Formula, Case, Functional, Remark, Shortest bond from adsorbate N to surface Hf [Å], "Shortest hydrogen bond (N-H···O, from the adsorbate's H to the acceptor) [Å]", Largest change in C-N bond length on adsorption [Å], Largest change in N-H bond length on adsorption [Å]
aniline adsorbed on bare monoclinic HfO2(001), "non-dissociative adsorption, θ = 0.95 nm⁻²", r²SCAN+rVV10, "the surface is metastable, as it has a lower form", 2.37, 2.15, 0.051, 0.017